Simulation summary

Ba1 Na1 Nb1 O6 Sn1 in F$\bar{4}$3m / PBEsol / theoretical smallest direct gap 3.394 eV